{"formula": "orthorhombic TiV3B4", "sg": "Pmm2", "xc": "DFT (r2SCAN)", "average Bader volume of Ti [Å3]": 8.7, "average Bader volume of V [Å3]": 9.3, "average Bader volume of B [Å3]": 9.5}
{"formula": "Sr2Ag2Au", "sg": "C2/m", "xc": "DFT (r2SCAN)", "average Bader volume of Sr [Å3]": 21.4, "average Bader volume of Ag [Å3]": 32.3, "average Bader volume of Au [Å3]": 31.7}
{"formula": "SrAu2ZnGe", "sg": "Imm2", "xc": "DFT (r2SCAN)", "average Bader volume of Sr [Å3]": 18.9, "average Bader volume of Au [Å3]": 25.8, "average Bader volume of Zn [Å3]": 16.5, "average Bader volume of Ge [Å3]": 20.4}
{"formula": "C1b MnCoSb", "xc": "DFT (r2SCAN)", "average Bader volume of Mn [Å3]": 12.6, "average Bader volume of Co [Å3]": 14.2, "average Bader volume of Sb [Å3]": 23.2}
{"formula": "orthorhombic CaAg2Ga", "sg": "Pnma", "xc": "DFT (r2SCAN)", "average Bader volume of Ca [Å3]": 14.5, "average Bader volume of Ag [Å3]": 24.6, "average Bader volume of Ga [Å3]": 19.3}
{"formula": "tetragonal TiTaZn2", "sg": "P4/mmm", "xc": "DFT (r2SCAN)", "average Bader volume of Ti [Å3]": 12.1, "average Bader volume of Ta [Å3]": 16.6, "average Bader volume of Zn [Å3]": 16.7}
{"formula": "Sc3Mg3Pd2Pt", "sg": "P-62m", "xc": "DFT (r2SCAN)", "average Bader volume of Sc [Å3]": 12.6, "average Bader volume of Mg [Å3]": 6.6, "average Bader volume of Pd [Å3]": 36.4, "average Bader volume of Pt [Å3]": 41.9}
{"formula": "Ba5Co4MnO14", "sg": "P21", "xc": "r2SCAN+U", "average Bader volume of Ba [Å3]": 22.1, "average Bader volume of Co [Å3]": 8.0, "average Bader volume of Mn [Å3]": 6.7, "average Bader volume of O [Å3]": 13.1}